Calculated properties

HSE06 on r2SCAN geometries gives an O atom (neighbours Ga at 1.86 Å (which has 3 O), Ga at 1.86 Å (4 O), In at 2.33 Å (5 O), Zn at 2.45 Å (5 O); 2.56 Å from the defect) at an O vacancy (charge +1; the missing O was bonded to 2 In and 1 Ga; nearest metals In at 1.7 Å, Ga at 1.9 Å, In at 2.3 Å, Ga at 3.7 Å and Ga at 3.7 Å) in amorphous InGaZnO₄ (a-InGaZnO₄) (remark: not checked against measurements; a learned potential made the glass; this form is never the stable one in HSE06) a contact hyperfine parameter for O-17 of -56.0 MHz, a smallest-magnitude principal value of the ¹⁷O hyperfine tensor of -46.9 MHz, an intermediate-magnitude principal value of the ¹⁷O hyperfine tensor of -47.1 MHz and a ¹⁷O hyperfine coupling Azz (largest-magnitude principal value) of -74.1 MHz.